1. NiPdLa4O8 (C2/m, #12), at 3 GPa: PBE (remark: not the ground state) near-Fermi-level density of states (DOS, window half-width ≈ 0.4 eV) 0.143 states/eV per atom, spin polarization around the Fermi energy -14.15 %, max. atomic spin moment m_s 1.030 μ_B